Calculated properties

DFT (r2SCAN) run on AlZnCu2 (space group P4/mmm, no. 123) finished: CIE 1976 lightness = 82, a* = -2, colour coordinate b* = -3, C* = 4
DFT (r2SCAN) run on ZnNi3N (space group Pm-3m, no. 221) finished: average Bader charge of Ni = 0.32 e, average Bader charge of Zn = 0.28 e, average Bader charge of N = -1.24 e
DFT (r2SCAN) run on Pt2NiFe (space group Pmmm, no. 47) (remark: metallic, and in good metals electrons carry most of the heat) finished: Pugh's ductility index (B/G) = 2.43, longitudinal wave speed c_L = 4.74 km/s, v_t = 2.44 km/s, Debye sound velocity v_D = 2.73 km/s, Θ_D = 342 K, glass limit of κ_lat = 0.94 W m-1 K-1
DFT (r2SCAN) run on ZnNi9La2 (space group Cmmm, no. 65) finished: abs(C_Q) for Zn = 21.3 MHz, highest-frequency Zn NQR line = 5.81 MHz
r2SCAN+U+rVV10 run on Co5Te4O12Cl2 (space group C2/c, no. 15) finished: V/N = 14.8 Å3/atom
hybrid DFT (HSE06) run on CaCd2As2 (space group P-3m1) finished: calculated bandgap energy = 0.96 eV
DFT (r2SCAN) run on Al2CuMo (space group P4/mmm, no. 123) finished: heat of formation = -0.26 eV atom⁻¹
r2SCAN+rVV10 run on C13H9N5O2 (space group P-1, no. 2) finished: valence-band hole effective mass at an angle of 17° to the reciprocal axis c* = 1.6 m0, m_h* (8° from b) = 10 m0, m* of holes at 13° from the normal to (100) = 21 m0
DFT (r2SCAN) run on ordered IrSn0.5Ge0.5 (space group Pmmn, no. 59) finished: heat of formation = -0.31 eV atom⁻¹
r2SCAN+rVV10 run on PdAsTe4 (space group P2/m) finished: Te 5s electron count per atom (filled states) = 1.9, occupied Te 5s band center relative to the Fermi level = -11.20 eV, Te 5p electron count per atom (filled states) = 4.1, occupied Te 5p band center relative to the Fermi level = -2.86 eV
r2SCAN+rVV10 run on IrCuRbBr6 (space group C2, no. 5) finished: magnitude of the Cu spin magnetic moment with spin-orbit coupling = 0.47 μB, net μ_spin (SOC) = 0.96 μB per formula unit
DFT (r2SCAN) run on LaMg6Ag (space group R-3m) finished: calculated bandgap energy = 0.00 eV